InSb5Te9 (Cm, monoclinic), two-dimensional (2D) nanosheet, 1 monolayer / HISS (remark: doubtful) / electron affinity: 4.5 eV
ScTeI (P3m1), sheet, 2 layers / r²SCAN+D3(BJ) (remark: doubtful) / electron affinity: 3.6 eV
ZrSn4S10, two-dimensional (2D) nanosheet / optB86b-vdW / electron affinity: 5.8 eV
alpha-V2O5 (Pmmn), (100) surface, 3.5 Å film / LDA / electron affinity: 5.5 eV [observed: V2O5 (Pmmn): electron affinity = 6.46 eV]
(11-20)-oriented Rb2O surface (R-3m, rhombohedral), slab thickness = 4.2 Å / MGGAC (remark: doubtful: the cells may differ in a second way, such as a distortion that only some of them made, so their differences needn't come from the stated change) / electron affinity: 1.0 eV
(11-20)-oriented Sr2AuN surface (R3m, rhombohedral), slab thickness = 7.6 Å / LDA / electron affinity: 2.2 eV
HgPbO3 (R-3), (11-20) surface, 11.6 Å film / HSE06 / electron affinity: 6.4 eV
Nb2Te3 (P21/m), (010) surface, 3.6 Å film / HSE06 (remark: doubtful: this k-mesh is coarse for a metal) / electron affinity: 4.4 eV